DFT results

Formula  Case  Theory  Remark  net charge on the attacked C by Bader partitioning [e]  Bader charge on the other C of the double bond [e]  QTAIM charge of the molecule's Cl atom [e]  Bader charge q(H) of the transferred atom [e]
hydrogenated amorphous carbon (a-C:H) with 36% H (modelled as C96H54)  reaction C=C + HCl → C(Cl)-CH of one molecule with one C=C bond, at one 1.34 Å bond picked for a low transition state, with the attacked C bonded to 3 C, and the double bond's other C to 1 H and 2 C at angles of 119° and 126° to the bond, with the molecule beside it, before it reacts  r²SCAN+rVV10  the glass is a bond-switching model  -0.16  -0.01  -0.43  0.34